* MnMoP (No. 62): r2SCAN mass per unit volume 7.92 g/cm³, cohesive energy per atom 4.59 eV/atom, N(EF) 0.445 per eV per atom
* AgPtPd2 (No. 65): r2SCAN formation energy per atom -0.1 eV/atom
* La3Li2O6 (No. 69): r2SCAN mass per unit volume 6.15 g/cm³, energy above the lowest-energy combination of other phases 79 meV atom⁻¹, cohesive energy per atom 5.90 eV/atom, N(EF) 0.09 per eV per atom
* AlLaSi (No. 109): PBEsol mass per unit volume 4.83 g/cm³, N(EF) 0.10 per eV per atom
* MoCrZnO4 (No. 74): r2SCAN+U total magnetic moment per atom 0.0 μB/atom
* Cs6S3Br7 (No. 3): r2SCAN+rVV10 with independent particles and HSE06's gap, where absorption reaches 1 per μm (remark: by direct transitions alone, 0.12 eV above the indirect gap) absorption onset (α = 1 μm⁻¹) 3.29 eV
* SnLi (No. 123): PBEsol total magnetic moment per atom 0.0 μB/atom
* Cd4CsAs2I3 (No. 131): HSE06 computed band-gap energy 1.7 eV
* LaCa4NaN2 (No. 166): PET-MAD, harmonic, on a structure that the potential relaxed and DFT didn't lowest Γ-point optical phonon frequency from a machine-learned potential (negative if imaginary) 39 cm^-1, highest Γ-point phonon frequency without LO-TO splitting (machine-learning potential) 461 cm^-1, lowest vibrational wavenumber among modes that double the unit cell (machine-learned force field, negative when imaginary) 12 cm^-1, imaginary soft-mode frequency from an ML potential (most negative value, 0 if none) 0 cm^-1, maximum phonon frequency (machine-learning potential) 461 cm^-1, ⟨ωph⟩ (ML potential) 186 cm^-1
* copper silver sulfide (AgCuS) (No. 63): HSE06 optical permittivity ε_opt 7.14, min. optical phonon freq. (Γ point) 35 cm^-1, maximum zone-center phonon frequency with LO-TO splitting 329 cm^-1
* BiHgNa (No. 216): r2SCAN formation energy per atom -0.3 eV/atom
* OsZr14Sb (No. 166): r2SCAN volume 22 Å³/atom
* BaLiP (No. 129): r2SCAN+rVV10 with independent particles and HSE06's gap, where absorption reaches 1 per μm absorption onset (α = 1 μm⁻¹) 0.80 eV
* LiTe2Cl3 (C2/m): r2SCAN+D4 mass per unit volume 3.78 g/cm³, energy above the lowest-energy combination of other phases 81 meV atom⁻¹
* PtBaSi (No. 198): PBEsol ρ_max/ρ_min over crystal directions 1.00, phonon-limited resistivity along the most conductive direction at room temperature 34.20 micro-ohm cm, electrical resistivity of a square nanowire 8 nm wide at room temperature 79.0 micro-ohm cm, electron momentum relaxation time at room temperature (Drude model) 25.2 fs, Drude plasma frequency ωp from PBEsol 2.38 eV, resistivity due to phonon scattering at 77 K, calculated with Ziman's formula 5.61 micro-ohm cm
* ThBaS3 (No. 63): r2SCAN CBM effective mass 0.67 m0